optB88-vdW//rev-vdW-DF2 gives adsorbed NH2 on the Al-terminated γ-TiAl(110) surface (remark: the same calculation in rev-vdW-DF2 missed its lab check) a reaction energy of formation from gaseous NH3 and gaseous H2 of -1.07 eV.

RPBE-D3(0) on r²SCAN+rVV10 geometries predicts that one Si atom on free-standing pristine monolayer h-BN (remark: barely checked against measurements) has a binding energy at the most stable site (relative to the free atom, positive if bound) of 0.66 eV.

B2GP-PLYP-D3(BJ)//ωB97X-D3(BJ) predicts that the gas-phase dissociative electron attachment e⁻ + SiMe(OMe) → Si(OMe) + CH3⁻ (remark: not checked against measurements) has a thermochemical threshold Eth(0 K) of 3.11 eV.

r²SCAN-D4//ωB97X-D3(BJ) gives the gas-phase dissociative electron attachment e⁻ + Hmmp → CH3OCHC(CH3)2OH⁻ + H (parent molecule: 1-methoxy-2-methyl-2-propanol) (remark: not checked against measurements) a thermochemical threshold Eth(0 K) of 3.65 eV.

r²SCAN+rVV10 gives a bilayer of WSSe (S-W-Se from the bottom) on WSSe (Se-W-S from the bottom) midway between AbA BcB and AbA CaC stacking (stacking listed bottom to top, anions in uppercase) (remark: not checked against measurements) a total energy referenced to the AbA BcB-stacked structure of 15.25 meV per unit cell and an interlayer separation measured between the facing planes of atoms of 3.199 angstrom.

PBE0-D3(BJ) predicts that the gas-phase reaction GaMe2(dmae) → GaMe2 + dmae (dmae: 2-dimethylaminoethoxo) (remark: not checked against measurements) has a BDE at 298 K of 431.1 kJ mol⁻¹ and a reaction entropy change at 298 K, 1 bar of 211 J/(mol K).

HSE06 (partly with r²SCAN force constants) + T-matrix and Boltzmann transport gives a Ta-for-Ga substitution (Ta(Ga)) in β-Ga2O3 (space group C2/m) (octahedral Ga site, +2 charge state, free-carrier scattering neglected, directionally averaged) (remark: the same calculation in r2SCAN missed its lab check on dopants that give free carriers; the defect's scattering is probably a little low) a threshold defect concentration (10% decrease in lattice thermal conductivity κ_lat, 300 K) of 2.7e+19 per cm³ and a threshold defect concentration (50% decrease in lattice thermal conductivity κ_lat, 300 K) of 5.3e+20 per cm³.

transition-state theory on ωB97M-V//r²SCAN+rVV10 gives the reaction [C2H5O]* + HfI4 → I* + [C2H5O]HfI3 at a full inhibitor layer of ethanol (bound by EtOH + OH* → C2H5O* + H2O; 5.9 per nm²), less one molecule per cell, on amorphous HfO2 with 6.7 OH per nm² (1.19 nm² cell, gas at 10 Pa) (remark: not checked against measurements; a lower path may exist; from a constrained structure, not a true saddle; in the adsorbed product the ligand only bridges to the surface; one patch of a glass that a learned potential made; the top may be a constrained point on the way into the layer; with estimated vibrations) a log10 of the net turnover frequency in s⁻¹ at 150 °C, neglecting competing reactions of 0.7, a log10 of the net turnover frequency in s⁻¹ at 250 °C, neglecting competing reactions of 0.1 and a log10 of the net turnover frequency in s⁻¹ at 350 °C, neglecting competing reactions of -0.2.

transition-state theory on HSE06-D3(BJ)//r²SCAN+rVV10 gives the reaction SiH4(g) → SiH3* + H* (dissociative adsorption) at the two atoms of one dimer (bare Si and bare Si) on clean Si(001)-2×1, with one Sb atom in the nearest like top site that isn't bonded to the site (2.36 nm² cell) (remark: r2SCAN+rVV10 missed its lab check on barriers) a log10(rate/s⁻¹) per free site from the gas at 1 Torr, 400 °C of 4.1, a log10(rate/s⁻¹) per free site from the gas at 1 Torr, 600 °C of 3.9, a log10(rate/s⁻¹) per free site from the gas at 1 Torr, 800 °C of 3.7, a log10(rate/s⁻¹) per free site from the gas at 1 Torr, 1000 °C of 3.7, a log10 of the rate constant in s⁻¹ from the adsorbed state at 400 °C of 10.2 and a log10 of the rate constant in s⁻¹ from the adsorbed state at 600 °C of 10.6.

r²SCAN+rVV10 predicts that tetrakis(dimethylamido)hafnium adsorbed on a full inhibitor layer of butanal (bound by butanal → C4H7O* + ½ H2; 4.0 per nm²) on clean W(110) (1.48 nm² periodic slab model) has a nearest-neighbor distance from the molecule's H to inhibitor O of 2.33 angstrom, a z-position of the precursor Hf relative to the top heavy atom of the undisturbed layer of 2.5 angstrom and a net molecular charge in the adsorbed state (Bader partitioning) of 0.03 e.

hybrid DFT (HSE06) gives a Ga-for-Si substitution (Ga(Si)) in 4H-SiC (space group P63mc) (4H polytype, charge 0, spin 1/2, on the hexagonal site of Si, about C1 symmetry, nucleus: C with 4 Si at 1.89 to 1.91 Å, 2.98 Å from the atom with the most spin) a smallest-magnitude principal value of the ¹³C hyperfine tensor of -1.61 MHz, a principal ¹³C hyperfine coupling constant of intermediate magnitude of -1.71 MHz, a largest-magnitude principal value of the ¹³C hyperfine tensor of 26.3 MHz and a core-polarization contribution to the ¹³C isotropic hyperfine coupling constant of -10.7 MHz.

ωB97M-V/SMD//B3LYP-D4 predicts that the first transition state in the aqueous oxidation of the Si-Si bond of SiH2-SiH2 in the ring SiH2(SiH2)3 (a cluster model of amorphous silicon) by peracetic acid (3 further explicit waters, etchant at 1 mol/L, multistep oxidation; at this point: Si-O forms and 2 H transfers) has a Si–Si(leaving group) Wiberg bond index of 0.91, an intrinsic atomic orbital partial charge on the central silicon atom of 0.15 e and a net atomic charge of the leaving Si from IAO population analysis of 0.47 e.